| crystal | system | theory | remark | estimated outward kinetic energy of the ejected HfS2 after a recoil of 14.1 eV [eV] |
|---|---|---|---|---|
| S-substituted reconstructed clean monoclinic HfO2(001), with 8.5 S per nm² on O sites | recoil ejection of Hf from the surface, kick along the outward normal to the Hf atom, which has 2 Hf-O and 4 Hf-S bonds to the surface and lies 1.38 Å below the highest atom, 1.06 nm² cell at 0 K | r2SCAN molecular dynamics | not checked against measurements; may be off, as the trajectory didn't conserve energy well | 0.11 |